First-principles data

At the CCSD(T) with measured sublimation enthalpies level, the reaction Rh(hfac)(CO)2(g) + Zn(C2H5)2(g) → Rh(s) + Zn(C2H5)(hfac)(g) + 1/2 C2H4(g) + 1/2 C2H6(g) + 2 CO(g) (hfac: hexafluoroacetylacetonate) shows a reaction enthalpy at 298 K of -0.43 eV.

According to PBE0-D3(BJ), the gas-phase reaction LaCp3(CO) → LaCp3 + CO has a La-C distance to the leaving ligand in the reactant of 2.726 Å, a total Wiberg-Mayer bond order to the leaving ligand of 0.40, a relaxed force constant of the bond that breaks of 42 N/m, a Bader charge on the leaving ligand in the reactant of -0.04 e and an electronic dissociation energy to unrelaxed fragments of 48 kJ/mol.

According to r2SCAN + SOC + Boltzmann transport with a constant relaxation time, B20 PdGa (r2SCAN structure) (remark: the same calculation in r2SCAN missed its lab check on Hall coefficients for a constant mean free path) has an ordinary weak-field Hall coefficient at 295 K (negative if electron-like) of 3.50 ×10⁻¹⁰ m³/C.

According to scalar-relativistic r2SCAN, a pair of neutral Li and Sb atoms in vacuum (lowest electronic state found, head-on collision, by centre-of-mass energy) (remark: not checked against measurements) has a distance of closest approach (at 1000 eV) of 0.3345 Å and a distance of closest approach (at 3000 eV) of 0.202 Å.

According to HSE06, a pair made of nitrogen incorporated on the oxygen sublattice and nitrogen incorporated on the oxygen sublattice (N_O–N_O) in quartz (silica) (P3221) (charge +1, spin 1/2, about C1 symmetry, nucleus: O with 2 Si at 1.59 to 1.63 Å, 2.74 Å from the atom with the most spin) has a net p spin on the atom (in its PAW sphere) of 0.009 electrons.

According to r2SCAN, an O atom (neighbours Ga at 1.91 Å (which has 3 O), Zn at 2.09 Å (3 O), In at 2.17 Å (5 O), In at 2.44 Å (6 O); 2.62 Å from the defect) at an O vacancy holding one H (charge 0; as H on metal; the missing O was bonded to 2 Ga and 1 Zn; nearest metals Zn at 1.7 Å, Ga at 1.7 Å, Ga at 2.7 Å, Ga at 3.6 Å and In at 3.8 Å) in low-density non-crystalline InGaZnO4 (mass density 4.75 g/cm³) (remark: a learned potential made the glass; it may ionize in a larger cell; this form is never the stable one in HSE06) has a net s spin on the atom (in its PAW sphere) of 0.009 electrons and a net p spin on the atom (in its PAW sphere) of 0.056 electrons.

At the HISS level, interstitial H in amorphous In-Zn oxide (In:Zn = 5:1) (174-atom sample no. 6) (remark: a learned potential made the glass; the activation energy is too high, to judge by measurements; the highest saddle's energy is only estimated) shows a long-range migration barrier from the deepest site (charge +1) of 1.33 eV.

At the rev-vdW-DF2 level, the reaction CCH2CH2CCCHCHC* → CCHCH2CCCHCHC* + H* on Ru(0001) (remark: not checked against measurements) shows a reaction energy (each species adsorbed separately) of -0.14 eV.

According to r2SCAN, an interstitial molybdenum atom (Mo_i) in cubic NbC (niobium carbide) (Fm-3m) (remark: not checked against measurements) has a solution energy (against bulk Mo) of 9.34 eV.

According to optB88-vdW//rev-vdW-DF2, the reaction Si3H8* → SiH3SiH2* + SiH3* on Si-terminated tetragonal MoSi2(112) precovered with 12.1 O per nm² (1.24 nm² cell) (remark: not checked against measurements; the surface itself rearranges; the layer has a lower arrangement that the search missed; may include a further rebuilding of the surface) has a reaction energy (each species adsorbed separately) of 0.23 eV.

According to r2SCAN+rVV10 on rescaled r2SCAN geometries, N trapped at a vacancy in W (Im-3m) (vacancies in equilibrium, under 1 bar each of NH3 and H2, if no compound forms) (remark: not checked against measurements) has a log10 of the solubility in N atoms per host atom (100 °C) of -39.6, a log10 of the solubility in N atoms per host atom (400 °C) of -21.1 and a log10 of the solubility in N atoms per host atom (800 °C) of -12.3.

At the RPBE level, the Σ7 (0001) twist grain boundary in hcp Zr (remark: the same calculation in r2SCAN missed its lab check) shows a grain boundary energy of 0.307 J/m².

According to r2SCAN, the I1 stacking fault on (0001) in Ge (P63/mmc) (repeated every 50 Å) (remark: not checked against measurements; a shift away from the gap comes only from the repetition) has a computed band gap narrowing of -0.017 eV, a valence band edge relative to the perfect crystal's of -0.012 eV and a conduction band edge relative to the perfect crystal's of 0.005 eV.

According to r2SCAN+rVV10, polar orthorhombic (Pca21) ZrO2 with Er on 12.5% of the cation sites and compensating vacancies on 3.12% of the O sites (stress-free, one quasi-random Zr28Er4O62 cell) (remark: a more distorted form of the stress-free polar phase is lower) has a density of 6.314 g/cm³ and an effective polar phonon frequency of 290 cm-1.

At the LAK ΔSCF on r2SCAN geometries level, an Al atom (bonded to 3 O at 1.87 to 1.97 Å and 3 W at 2.62 to 3.05 Å; 2.2 Å into the amorphous Al2O3 from the electrode's outer plane) in a stack of amorphous Al2O3 between W(110) electrodes (remark: atoms' shifts narrowly missed their lab check; one small model of the interface; the stack has a lower, rebuilt form; the oxide's binding energies are probably too high) shows a core-level Al 2p binding energy (from the Fermi level, calibrated to one measured line) of 74.13 eV.

According to ωB97X-D3(BJ), gaseous MoFCl4⁺ (singlet, cation of: tetrachlorofluoromolybdenum) has a Mo-F distance of 1.826 Å, a shortest Mo-Cl distance (center to ligand) of 2.164 Å, a longest Mo-Cl distance (center to ligand) of 2.201 Å, a smallest Cl-Mo-Cl angle of 92 degrees, a largest Cl-Mo-Cl angle of 120 degrees and a smallest Cl-Mo-F angle of 88 degrees.